{"compound": "amorphous InGaZnO4", "system": "O atom (bonded to 2 In, 1 Ga and 1 Zn; 2.96 Å from the defect) at an O vacancy (charge +2; the missing O was bonded to 3 In and 1 Ga; nearest metals Ga at 2.2 Å, In at 2.2 Å, In at 2.3 Å, In at 2.6 Å and Ga at 3.4 Å)", "method": "DFT (r2SCAN)", "remark": "not checked against measurements; a learned potential made the glass; without the cell's charged background, about 0.2 eV higher per unit of positive charge; with the core hole its sign may differ", "O 1s BE shift (initial state only) vs. mean O BE of the defect-free film [eV]": 0.54, "initial-state O 1s core-level shift (CLS) from the same atom's binding energy in the pristine structure [eV]": 0.16}
{"compound": "gas-phase reaction TiCp2Et2 → TiCp2Et + Et", "method": "CCSD(T)//PBE0-D3(BJ)", "enthalpy of bond dissociation at 298 K [kJ mol⁻¹]": 179.4}